intermetallic CuIr2Al4 (space group P4/mmm) by OFR2 → density of electronic states g(E) within roughly 0.4 eV on either side of the Fermi level 0.359 states/eV per atom
zirconium titanium nitride (ZrTiN2) (space group I4_1/amd), (001)-oriented surface, 4.4 Å thick layer by DFT (PBEsol) → calculated band-gap energy 0.0 eV
Li2SiSe3 (space group Cmc2_1) by HSE06 hybrid DFT → calculated band-gap energy 3.2 eV
intermetallic YScPt (space group P-62m) by PET-OMAD-S (machine-learned potential) → bulk modulus K 92 GPa
MoCu (space group P4/mmm), (110) surface, 9.1 Å film by DFT-LDA → surface formation energy 2.9 J/m2
Sr2CaAsPO8 (space group R3m) by r2SCAN0 → calculated band-gap energy 7.7 eV
PdNi2 (space group P-3m1), (10-10) surface, 4.5 Å film by HSE06 hybrid DFT (remark: doubtful: it includes the strain energy of another functional's geometry) → surface formation energy 1.6 J/m2
Ga7As6Sb (space group Cm), Si substituting for As (site 1 of 3), 1 in 12 by r2SCAN meta-GGA → calculated maximum gap around the Fermi energy 0.691 eV, calculated gap between the highest occupied and lowest unoccupied levels 0.000 eV
Al8P3As4Sb (space group Pm), neutral Sb vacancy (V_Sb), pure-element reservoirs, 64-atom supercell by SCAN (remark: doubtful: it includes the strain energy of another functional's geometry) → E_form 2.6 eV
Hf2PSe2 (space group R-3m), nanosheet, 3-layer stack by HSE06+D3(BJ) (remark: doubtful) → work function 5.2 eV
iron cobalt phosphide (FeCo6P4) (space group P-6m2) by r2SCAN meta-GGA (remark: not the ground state; doubtful: the run may have ended in a false, metastable or unconverged electronic or spin state) → density of electronic states g(E) within roughly 0.4 eV on either side of the Fermi level 0.566 states/eV per atom, spin polarization near the Fermi level -37.00 %, maximum atom-resolved spin moment 3.092 μ_B
Ge2Si5C5 (space group P3m1), Sn substituting for Si (site 3 of 5), 1 in 20 by MACE-MPA-0 (machine-learned potential) → substitution energy -0.1 eV
intermetallic FePt2Ni (space group C2/m) by r2SCAN+rVV10 → volume per atom 13 Å³ per atom
intermetallic Ti12AgIn3 (space group P4/mmm) by r2SCAN+SOC → density of electronic states g(E) within roughly 0.4 eV on either side of the Fermi level 1.250 states/eV per atom
Mg3GaAlN4 (space group Cc), neutral Ga vacancy, 36-atom cell by DFT (PBEsol) (remark: doubtful: the moment doesn't fit the electron count, so bands are partly filled on this k-mesh) → total spin moment per cell 2.889 μ_B, maximum atom-resolved spin moment 0.330 μ_B
Ga8PAs7 (space group R3), Ge replacing Ga (Ge_Ga) (site 2 of 4), substituted fraction x = 1/16 by DFT (PBEsol) (remark: doubtful) → total spin moment per cell 0.404 μ_B, maximum atom-resolved spin moment 0.042 μ_B